According to r2SCAN meta-GGA, Cr4CoNiB4 (Pmmm) (-1% biaxial strain in the (100) plane) has a density of states N(E) averaged over approximately E_F ± 0.2 eV of 0.642 states/eV per atom, an energy difference ΔE with respect to the unstrained lattice of 2.599 meV atom⁻¹ and a mean in-plane normal stress in the tension-positive convention of -4.854 GPa. At the DFT (PBEsol) level, Br3 F3 K2 S1 (Fmm2) shows a formation energy per atom of -1.5 eV atom⁻¹. At the DFT-LDA level, L12 TiAl3 (-0.75% (001) biaxial strain) shows a density of states N(E) averaged over approximately E_F ± 0.2 eV of 0.590 states/eV per atom and a mean Fermi speed of 5.183 10⁵ m/s. At the PBEsol+DMFT level, B1 Fe1 (P-6m2) (-0.75% [1-100] uniaxial strain) shows a largest long-lived d-shell local moment in the paramagnetic state of 0.177 μ_B, a largest instantaneous d-electron local moment of 1.638 μ_B and a quasiparticle mass enhancement of 1.391. At the HSE06 hybrid DFT level, B1 In2 N5 Sc2 (R3m) shows an electron effective mass of 0.36 m₀. At the SevenNet-0 (machine-learned potential) level, Al8 As1 N2 P3 Sb2 (C2) (remark: without LO-TO splitting) shows an ω_max(Γ) of 410 cm^-1. At the DFT (PBEsol) level, Co3 Ni1 Ru2 (Pm) shows a total magnetic moment per atom of 0.7 μB per atom. At the r2SCAN meta-GGA level, Ag1 Au3 Cu3 In1 (P-6m2) (P = 6 GPa) shows a ΔV/V of -4.001 %.